Computed values

At the hybrid DFT (HSE06) level, Hg3PI3 [Pm] (lattice parameters set to Hg3AsI3 values) shows an electron band mass of 0.13 m0. At the r2SCAN+D3(BJ) level, Mo3S2Se4 [Cm] (remark: doubtful) shows an electron band mass of 0.64 m0. According to PBEsol+D3(BJ), CH4P2O [P-421m] (at 3 gigapascals) has an electron band mass of 1.05 m0. According to DFT (r2SCAN), Sn3Br4I2 [P-3m1] ((0001)-plane biaxial strain: +2%) (remark: doubtful: the result may have an error that comes from the set-up or the analysis) has an electron band mass of 0.60 m0. At the PBEsol+D3(BJ) level, BiGaMg2O6 [R3] shows an electron band mass of 0.32 m0. At the rVV10 level, C3H7PO2 [P-1] (remark: doubtful) shows an electron band mass of 5.33 m0. At the HSE06+D3(BJ) level, C16H8N2 [P-1] (remark: doubtful: the cell isn't fully relaxed) shows an electron band mass of 2.17 m0. At the DFT (r2SCAN) level, Ba2HgP2 [Cmc21] shows an electron band mass of 0.22 m0. At the optPBE-vdW level, Zn4CdS2Se3 [R3m] shows an electron band mass of 0.11 m0. At the rSCAN level, Hf4IrRh3As4 [P-43m] shows an electron band mass of 0.15 m0. At the DFT (PBEsol) level, Cs6TeSO8F2 [F-43m] shows an electron band mass of 0.89 m0. According to DFT (r2SCAN), TaGaBa2O6 [Fm-3m] (remark: doubtful) has an electron band mass of 1.24 m0. At the vdW-DF level, C8H18N2O4 [C2/m] (remark: doubtful) shows an electron band mass of 5.16 m0. According to DFT (r2SCAN), Cr2Cu2Ca2TeS5 [Pm] (remark: doubtful) has an electron band mass of 0.82 m0. At the r2SCAN+D3(BJ) level, C4S6 [P21/c] (remark: doubtful) shows an electron band mass of 1.71 m0. At the BEEF-vdW level, AlAgMg2Te4 [I-42m] shows an electron band mass of 0.15 m0. According to rVV10, AsCl5 [P21/c] (on the lattice of SbCl5) has an electron band mass of 0.87 m0. According to r2SCAN+rVV10, CoI3 [C2/m] (remark: doubtful) has an electron band mass of 1.24 m0. According to DFT (PBEsol), GaBi2S4I [C2/m] has an electron band mass of 0.38 m0. At the rSCAN level, pyrochlore Sc2Si2O7 shows an electron band mass of 1.81 m0. At the DFT (PBEsol) level, SnPb4SeTe4 [I4/mmm] (remark: doubtful: the gap is so narrow that the bands may be inverted) shows an electron band mass of 0.16 m0. At the DFT (r2SCAN) level, RhKSe2 [R-3m] (under uniaxial strain of +2% in the [0001] direction) shows an electron band mass of 0.33 m0. According to DFT (r2SCAN), SnRb2ClBr5 [I4mm] has an electron band mass of 0.39 m0. At the DFT (r2SCAN) level, WInO4 [P-3m1] (-2% biaxial strain in the (10-10) plane) shows an electron band mass of 2.01 m0. According to r2SCAN+rVV10, C7H6As2 [P21] has an electron band mass of 1.48 m0. According to DFT (PBEsol), Ga2ZnO4 spinel has an electron band mass of 0.24 m0. At the hybrid DFT (HSE06) level, GeH2Br2 [C2/m] (on the lattice of GeH2Cl2) shows an electron band mass of 0.38 m0. At the DFT (r2SCAN) level, Ta2Y3N5O2 [I4/mmm] (at 5 gigapascals) shows an electron band mass of 0.17 m0. At the PBEsol+D3(BJ) level, HgCa2O3 [P-3m1] shows an electron band mass of 0.36 m0. According to rVV10, C16H8F6O6S2 [P-1] (at 1.5 GPa) (remark: doubtful) has an electron band mass of 2.34 m0. According to r2SCAN+D3(BJ), C14H24Si2 [C2/m] (at 0.5 gigapascals) (remark: doubtful) has an electron band mass of 2.31 m0. According to DFT (PBEsol), PbZrO3 [Pbam] (+2% biaxial strain in the (001) plane) has an electron band mass of 0.36 m0.